## MgZn2O3 in Cm
DFT (PBE) results
lattice constant a: 11.94 Å
lattice constant b: 3.300 Å
lattice constant c: 7.752 Å
density: 4.562 g/cm³
mean distance to the nearest neighbour: 1.992 Å
β of the conventional cell: 104.4 °

## ordered Mg₀.₇₅Zn₀.₂₅O in R3̄m, N-on-O substitution (next to 3 Mg and 3 Zn), 1 in 16
DFT (PBEsol) results
lattice constant a: 2.991 Å
lattice constant c: 29.37 Å
mean distance from the doped site to its 6 nearest neighbours: 2.112 Å
change in volume per atom: 0.430 %

## rammelsbergite (nickel diarsenide) in Pnnm
DFT (PBEsol) results
lattice constant a: 4.715 Å
lattice constant b: 5.755 Å
lattice constant c: 3.535 Å
density: 7.220 g/cm³
mean distance to the nearest neighbour: 2.329 Å
shortest distance between two atoms: 2.329 Å
expt.: a = 4.79 Å (oP6, on the paper's own axes), density = 7.1 g/cm³ (rammelsbergite, specific gravity)

## ordered InP₀.₅Sb₀.₅ in R3m, Sn-on-In substitution (next to 1 P and 3 Sb), 12.5% Sn
DFT (PBEsol) results
lattice constant a: 4.412 Å
lattice constant c: 21.57 Å
mean distance from the doped site to its 4 nearest neighbours: 2.754 Å
change in volume per atom: 1.510 %

## TiTaAl4 in Amm2, W substituting for Ta, 1 in 6
DFT (PBE) results
lattice constant a: 3.991 Å
lattice constant b: 3.924 Å
lattice constant c: 12.24 Å
mean distance from the doped site to its 12 nearest neighbours: 2.833 Å
change in volume per atom: -0.553 %

## Co2CdSi in P4/mmm
DFT (PBE) results
lattice constant a: 2.775 Å
lattice constant c: 6.632 Å
density: 8.400 g/cm³
mean distance to the nearest neighbour: 2.459 Å
shortest distance between two atoms: 2.354 Å

## TiZrHfSe₆, Ta-on-Ti substitution in a sheet, 1 in 4
DFT (PBEsol) results
lattice constant a: 6.304 Å
height between the outermost atoms: 3.172 Å
mean distance from the doped site to its 6 nearest neighbours: 2.585 Å
change in area per atom: -0.096 %

## zirconium disilicide (ZrSi₂), slab cut parallel to the (110) plane, about 7 Å thick
DFT (PBEsol) results
lattice constant a: 3.661 Å
lattice constant b: 7.513 Å
mean distance to the nearest neighbour: 2.512 Å
height between the outermost atoms: 6.027 Å